Simulation summary

Within PBEsol, neutral antisite Rh on the W sublattice in tetragonal Mg₃WRh₄ [I4/mmm] (32-atom supercell, elemental reference states) is found to have a formation energy E_f of 0.92 eV.
Within vdW-DF2, a neutral vacant C site in tetragonal Ti₂VCN₂ [I4mm] (30-atom supercell, elemental reference states) is found to have a formation energy E_f of 0.97 eV.
Within MACE-MPA-0 (machine-learned potential), a neutral native Cs interstitial in trigonal CsYCdBr₆ [P312] (27-atom supercell, elemental reference states) (remark: doubtful) is found to have a formation energy E_f of -1.43 eV.
Within MACE-MPA-0 (machine-learned potential), a neutral Cl vacancy in tetragonal BiOCl [P4/nmm] (24-atom cell, from the pure elements) (remark: doubtful: it includes the strain energy of another functional's geometry) is found to have a formation energy E_f of 2.17 eV.
A neutral native Al interstitial in monoclinic Al₄NAs₃ [C2] (48-atom supercell, elemental reference states) was studied in HSE06 (remark: doubtful: it includes the strain energy of another functional's geometry), where its formation energy E_f equals 0.03 eV.
A neutral vacant C site in hexagonal HfTa₃C₂ [P6₃/mmc] (48-atom supercell, elemental reference states) was studied in PBEsol, where its formation energy E_f equals 1.70 eV.
A neutral vacant Se site (site 1 of 2) in tetragonal Sr₅SSe₄ [I4/mmm] (30-atom supercell, elemental reference states) was studied in r²SCAN+rVV10 (remark: doubtful: it includes the strain energy of another functional's geometry), where its formation energy E_f equals 5.24 eV.
Within LDA, a neutral vacant Se site in monoclinic Y₆C₃Se₂ [C2/m] (33-atom supercell, elemental reference states) (remark: doubtful: it includes the strain energy of another functional's geometry) is found to have a formation energy E_f of 4.66 eV.
A neutral vacant Rb site (7-fold site) in triclinic Rb₂AgPS₄ [P1̄] (32-atom supercell, elemental reference states) was studied in PBEsol+D3(BJ) (remark: doubtful: it includes the strain energy of another functional's geometry), where its formation energy E_f equals 3.74 eV.
Within mBEEF, a neutral Si interstitial in SrRh6Ge3Si [P-6m2] (33-atom cell, from the pure elements) (remark: doubtful: it includes the strain energy of another functional's geometry) is found to have a formation energy E_f of 2.21 eV.
Within vdW-DF-cx, a neutral Au vacancy (4-fold site) in Ba2Au3Ga4Ge [P-4m2] (30-atom cell, from the pure elements) (remark: doubtful: it includes the strain energy of another functional's geometry) is found to have a formation energy E_f of 1.08 eV.
Within r2SCAN, a neutral Mg vacancy (site 3 of 3) in Mg5Au4Ge [P4/mmm] (40-atom cell, from the pure elements) is found to have a formation energy E_f of 1.24 eV.